{"compound": "O vacancy with added H near the interface of SiO2 on the (001) surface of Si (model 3)", "system": "Si side of interface 1, d = 0.3 Å", "method": "r2SCAN", "remark": "one site in one model; not checked against measurements", "ΔE_rxn for passivation (ref. molecular H2, EF at Si midgap, neg. = exothermic) [eV]": 0.33}
{"compound": "an O vacancy with added H near the interface of amorphous Al2O3 on amorphous InGaZnO4", "system": "2.0 Å into the amorphous Al2O3 from interface 1", "method": "HSE06", "remark": "one site in one model; the defect moves or rebonds away from this site; a lower structure may be missing; the passivant doesn't stay bonded at the defect; includes a wider rearrangement of the stack; its depth differs with its charge; not checked against measurements", "ΔE_pass relative to H2 molecules, EF at mid-gap of a-InGaZnO4 (negative = exothermic) [eV]": -1.98}